Zr2Cr4Ga3N3 (C2/c)
functional: DFT (r2SCAN)
average net Bader charge per Zr atom: 1.64 e
average net Bader charge per Cr atom: 0.95 e
average net Bader charge per Ga atom: -0.69 e
average net Bader charge per N atom: -1.67 e

trigonal Ti4CNS2 (P-3m1, No. 164)
functional: DFT (r2SCAN)
average net Bader charge per Ti atom: 1.63 e
average net Bader charge per C atom: -2.03 e
average net Bader charge per N atom: -1.90 e
average net Bader charge per S atom: -1.30 e